Computed values

Crystal	Case	Method	Remark	Result
the reaction Sc(Me-amd)3* → Sc(CH3NC(CH3)NCH2)(Me-amd)2* + H* on Al/Sc-terminated Al3Sc(111) precovered with 2.0 Me-amd per nm²	2.03 nm² cell, Me-amd: N,N'-dimethylacetamidinate	RPBE//rev-vdW-DF2	the layer rearranges into a higher form than its reference, and a lower one may exist; the reactant is unbound in this method, so this means little	activation energy (E_a) relative to the adsorbed reactant state 3.21 eV
the reaction Ni(CH2CHCH2)(Cp)* → Ni(cyclo[CCHCHCHCH])(CH2CHCH2)* + H* on Ni-terminated δ-Ni2Si(100) (axes b < a < c) precovered with 7.6 H per nm²	1.05 nm² cell	optB88-vdW//rev-vdW-DF2	the same calculation in rev-vdW-DF2 missed its lab check on clean surfaces' barriers; the layer rearranges into a higher form than its reference, and a lower one may exist; an adsorbate's ring lies on the surface, and has nearly left its metal; DFT didn't follow the whole path	activation energy (E_a) relative to the adsorbed reactant state 1.31 eV
CH₃OH* → CH₃* + OH* on CH₂CHCH₂/Rh(111) (CH₂CHCH₂ precoverage = 3.0 nm⁻²)	A = 1.01 nm²	optB88-vdW//rev-vdW-DF2	the same calculation in rev-vdW-DF2 missed its lab check on clean surfaces' barriers; a lower path, on which other bonds change too, may exist	activation energy (E_a) relative to the adsorbed reactant state 1.95 eV; transition-state energy relative to the separately adsorbed products 2.09 eV; E_TS relative to the gas-phase reactant 1.41 eV
dissociation of adsorbed HCOOH into adsorbed HCOO and H on CH₃-precovered Ru(0001) (5.9 CH₃ per nm²)	A = 1.02 nm²	optB88-vdW//rev-vdW-DF2	the same calculation in rev-vdW-DF2 missed its lab check on clean surfaces' barriers	activation energy (E_a) relative to the adsorbed reactant state 0.15 eV; transition-state energy relative to the separately adsorbed products 1.52 eV; difference in gas-referenced transition-state energy between the covered and clean surfaces (covered − clean) -0.18 eV